Simulation summary

formula	symmetry	method	result
Ca3VO4	Pm-3m	r²SCAN+U	density ρ 3.80 g/cm^3; E_hull (compound itself excluded from the hull) 71 meV per atom
Mn3Co2	R-3m	OFR2	density ρ 8.76 g/cm^3; DOS(EF) 1.16 per eV per atom
Li2MgTi3O8	P4332	PBEsol	density ρ 3.52 g/cm^3; E_hull (compound itself excluded from the hull) 14 meV per atom
RaSe3S4	P3	r²SCAN+rVV10	density ρ 4.26 g/cm^3; E_hull (compound itself excluded from the hull) 85 meV per atom; crystal binding energy relative to isolated atoms 3.31 eV atom⁻¹